Calculated properties

crystal  symmetry  functional  result
SrRu₂Sb₂  I4/mmm  r2SCAN meta-GGA  B0 87 GPa
BaPuTiO₆  P3̄1c  r2SCAN+U  Vzz at the Ba nucleus -8.26 ×10²¹ V/m²; EFG asymmetry (Ba) 0.00; abs(CQ) for Ba 47.1 MHz; highest NQR transition frequency for Ba 23.6 MHz; Vzz at the Ti nucleus -0.28 ×10²¹ V/m²; EFG asymmetry (Ti) 0.00